First-principles data

gaseous Mg(SMe)2, name: bis(methanethiolato)magnesium
functional: binary-encounter-Bethe (BEB) theory on G0W0 levels//ωB97X-D3(BJ)
remark: not checked against measurements
E(σ_max) for electron-impact ionization: 60 eV

In-Ga-Zn oxide (amorphous, 3:2:1 metal atomic ratio), Zn atom (bonded to 4 O; to 5 O without the defect; 2.83 Å from the defect) at interstitial H (charge +1; as a hydroxyl; nearest metals Ga at 2.4 Å, Zn at 2.4 Å, Zn at 2.6 Å, In at 2.6 Å and In at 2.7 Å)
functional: HSE06 on r2SCAN geometries
remark: such values missed their lab check; a learned potential made the glass
⁶⁷Zn quadrupolar coupling constant C_Q: 21.3 MHz

amorphous SiO2 with a surface F coverage of 4.1 nm⁻², etch step (*O)3SiF + CH3F(g) → (*O)2SiF2 + *OCH3 (CH3F breaking the Si-O back bond), at the Si that starts bonded to F at 1.56, O at 1.61, O at 1.62 and O at 1.64 Å, whose 1.61 Å bond breaks, 1.45 nm² cell
functional: transition-state theory on HSE06-D3(BJ)//r2SCAN+rVV10 with a CCSD(T) cluster correction
remark: r2SCAN+rVV10 missed its lab check on barriers; one patch of a glass that a learned potential made; one site of one small amorphous model; other bonds change too; the surface is metastable, as it has a lower form
log10 reaction rate (s⁻¹ per free site, from gas, 1 Torr, 25 °C): -42.5
log10 reaction rate (s⁻¹ per free site, from gas, 1 Torr, 250 °C): -23.3
log10 reaction rate (s⁻¹ per free site, from gas, 1 Torr, 600 °C): -12.9
log₁₀ of the surface reaction rate constant k (s⁻¹) from the adsorbed state at 25 °C: -36.7
log₁₀ of the surface reaction rate constant k (s⁻¹) from the adsorbed state at 250 °C: -15.9
log₁₀ of the surface reaction rate constant k (s⁻¹) from the adsorbed state at 600 °C: -4.7

amorphous oxide of In and Zn in the atomic ratio 2:1, O atom (neighbours Zn at 1.92 Å (which has 4 O), In at 2.07 Å (6 O), In at 2.09 Å (5 O)), defect-free, quenched sample 4
functional: LAK ΔSCF on r2SCAN geometries
remark: not checked against measurements; a learned potential made the glass
O 1s chemical shift in binding energy, referenced to the average of all O sites in the defect-free film: -0.59 eV

gas-phase reaction Hf(CH3O)3Cp + Si(OH)2(OSiH3)2 → Hf(OSi(OH)(OSiH3)2)(CH3O)3 + CpH, second reactant: a molecular model of a geminal silanol; surface modeled: silica
functional: ωB97X-D3(BJ)
Δ_rS(298 K, 1 bar): -11.8 J/(mol K)

decomposition of chemisorbed or physisorbed HfNI2 to surface-bound HfNI and I on Hf/N-terminated HfN(100)
functional: rev-vdW-DF2
remark: this method puts whole depositions too far uphill
surface reaction energy ΔE, each adsorbate in its own cell: 0.40 eV

wz-ZnS with a cation-site Mg concentration of 33.3%, stress-free, one quasi-random Zn32Mg16S48 cell
functional: GGA-PBEsol
remark: not checked against measurements
electromechanical coupling factor kt²: 1.4 %

polar orthorhombic (Pca21) Hf0.5Zr0.5O2 with Sr on 3.12% of the cation sites and compensating vacancies on 1.56% of the O sites, clamped to the polar phase's (001) plane at +2% biaxial strain, in its own lowest orientation, one quasi-random Zr16Hf15SrO63 cell
functional: r2SCAN meta-GGA
remark: not checked against measurements
energy difference from the polar Pca2_1 film, E − E_film(Pca2_1): -15.0 meV per formula unit

carborundum (SiC) (F-43m), Mg_Si at the Si core of the 30° Shockley partial dislocation, Burgers vector 1/6⟨112⟩, line along ⟨110⟩, glide plane (111), core structure: glide set, with its core atoms paired along the line, one defect per 12.3 Å of line
functional: r2SCAN meta-GGA
remark: not checked against measurements
0/-2 charge-state transition energy at the dislocation core, referenced to the bulk valence band edge: 1.63 eV
charge transition level ε(+1/0) in the bulk, relative to the VBM: 0.21 eV
charge transition level ε(0/-1) in the bulk, relative to the VBM: 0.53 eV
charge transition level ε(-1/-2) in the bulk, relative to the VBM: 1.00 eV

wurtzite AlN with Zn on 8.33% of the cation sites and Zr on 8.33% of the cation sites, (0001) film at +2% biaxial strain, one quasi-random Al40Zn4Zr4N48 cell, lowest unconstrained path found for polarization reversal in 48 formula units
functional: HSE06 on r2SCAN+rVV10 geometries
calculated VBM–CBM gap (at the transition state): 3.34 eV

β-Si3N4(0001) with 6.0 NH2/nm² and 6.0 NH/nm², band of the antisymmetric deformation of CH3 bonded to C (mixed with the scissor of CH2 bonded to C and N; 2 modes per cell) at the reacting site after the step N-Hf(NH2)(NEtMe)2* + NH3 → N-Hf(NH2)2(NEtMe)* + HNEtMe (earlier: Hf(NEtMe)4 binds at N-H and loses NEtMe as HNEtMe, then NH3 replaces the grafted group's NEtMe with NH2, releasing HNEtMe), 1.5 nm² cell
functional: rev-vdW-DF2
remark: such values missed their lab check in r2SCAN+rVV10; the product may have lower forms
intensity-weighted band center in the harmonic approximation: 1442 cm^-1

c-elemental silicon, Sb–Si defect pair (Sb_Si–Si_i), net spin 0 μB at charge +1 and 1 μB at charge 0, in a metastable form at charge +1 and 0
functional: DD-r2SCAN
remark: such values missed their lab check
vertical transition energy for radiative electron capture, initial charge state +1: 0.23 eV
vertical photoionization energy for electron emission from charge state 0: 0.38 eV
E_em for hole capture at q = 0 (vertical, if radiative): 0.77 eV
vertical photoionization energy for hole emission from charge state +1: 0.92 eV

reaction Rh(cod)(Cp)* → Rh(cod)* + (Cp)* on Rh(211) precovered with 7.9 NH per nm², 1.78 nm² cell, cod: 1,5-cyclooctadiene
functional: harmonic transition-state theory on rev-vdW-DF2
remark: this method missed its lab check on clean surfaces' barriers; may be too fast, as any rise to the separated fragments isn't counted
lg(k_fwd/s⁻¹) at 200 °C: -9.9
lg(k_fwd/s⁻¹) at 300 °C: -6.1
lg(k_fwd/s⁻¹) at 400 °C: -3.4
common logarithm of the reaction probability per surface collision from the gas phase at 300 °C, layer blocking not included: -15.6

ordered Mg0.25Zn0.75Se (P-43m), B at an interstitial site, an ordered alloy
functional: r2SCAN with HSE06 band edges
remark: a lower state may be missing; the host's gap may be too narrow
ε(0/+) − E_v: 2.03 eV
E_c − ε(0/+): 0.61 eV
ε(-/0) − E_v: 2.32 eV
E_c − ε(-/0): 0.32 eV

the reaction NiCl* → Ni* + Cl* on Ni/Si-terminated NiSi(010) (axes b < a < c)
functional: rev-vdW-DF2
remark: this method missed its lab check; the saddle has no imaginary mode on a rigid slab; the saddle is mainly another motion than the bond's breaking
activation energy from the adsorbed reactant: 0.11 eV

In-Ga-Zn oxide (amorphous, 1:1:2 metal atomic ratio), Zn atom (bonded to 4 O; 3.65 Å from the defect) at an O vacancy with one H 2.4 Å away (charge -1; as H on metal; the missing O was bonded to 1 In, 1 Ga and 2 Zn; the metals nearest to the vacant site are Zn at 1.5 Å, Zn at 1.6 Å, In at 2.0 Å, Ga at 3.0 Å and Ga at 3.6 Å)
functional: HSE06 on r2SCAN geometries
remark: such values missed their lab check; a learned potential made the glass; it may ionize in a larger cell; metals trap two of the electrons, and in HSE06 such forms are almost never as stable as charge +1; includes a lasting rearrangement of the glass
⁶⁷Zn quadrupolar coupling constant C_Q: 24.9 MHz